{"compound": "amorphous SiO2 with 4.1×10¹⁴ OH/cm²", "system": "reaction [C2H3O2]* + Ru(acac)2(CO)2 → [C2H3O2]Ru(acac)2(CO)* + CO (Ru(acac)2(CO)2 = bis(acetylacetonato)dicarbonylruthenium) at a full inhibitor layer of acetic acid (bound by AcOH + OH* → C2H3O2* + H2O; 3.4 per nm²), 1.45 nm² cell, gas at 10 Pa", "method": "transition-state theory on rev-vdW-DF2//r2SCAN+rVV10", "remark": "not checked against measurements; an unconfirmed saddle; crowded by its periodic images; one patch of a glass that a learned potential made; the separated products may be too high; the slab has a lower form; with estimated vibrations", "log₁₀ of the net reaction rate per surface site (s⁻¹) at 150 °C, side reactions ignored": -21.4, "log₁₀ of the net reaction rate per surface site (s⁻¹) at 250 °C, side reactions ignored": -18.1, "log₁₀ of the net reaction rate per surface site (s⁻¹) at 350 °C, side reactions ignored": -15.8}
{"compound": "a-Si3N4 with an areal density of 4.3 per nm² for NH2 and 4.3 per nm² for NH", "system": "reaction N-H* + RuCpEt(CO)2 → N-RuEt(CO)2* + CpH (RuCpEt(CO)2 = dicarbonyl(cyclopentadienyl)(ethyl)ruthenium) at a full inhibitor layer of acetic acid (bound by AcOH + NH2* → C2H3O2* + NH3; 4.3 per nm²), less one molecule per cell,, 1.16 nm² cell, gas at 10 Pa", "method": "transition-state theory on HSE06-D3(BJ)//r2SCAN+rVV10", "remark": "not checked against measurements; its edge-sharing tetrahedra may be unusually reactive; one patch of a glass that a learned potential made; the slab has a lower form; with estimated vibrations", "log₁₀ of the net reaction rate per surface site (s⁻¹) at 150 °C, side reactions ignored": -22.0, "log₁₀ of the net reaction rate per surface site (s⁻¹) at 250 °C, side reactions ignored": -18.1, "log₁₀ of the net reaction rate per surface site (s⁻¹) at 350 °C, side reactions ignored": -15.4}